Computed values

* W at the Σ5 (210)[001] symmetric tilt grain boundary in fcc Cu, substituting for Cu 2.6 Å from the boundary plane, one solute atom per 0.86 nm²: r2SCAN (remark: this method missed its lab check) segregation energy from substitutional solution in bulk copper (negative when the solute is bound) -0.19 eV